Calculated properties

Ge(110) terminated with 1 ML H (one per top Ge atom) and loaded with 0.7 HF/nm², removal of one surface atom as GeHF(g), surface unit cell of 1.36 nm²; r2SCAN+rVV10 (remark: not checked against measurements; a rebuilt layer, which a real surface needn't reach; an upper bound); ΔE_removal at the most favorable site found, with any ligands drawn from the surface: 3.60 eV
H/Au(100) with 8.9 H atoms nm⁻² adsorbed on the originally clean surface, removal of one surface atom as AuH(g), surface unit cell of 1.34 nm²; RPBE//r2SCAN+rVV10 (remark: not checked against measurements; an upper bound); ΔE_removal at the most favorable site found, with any ligands drawn from the surface: 1.27 eV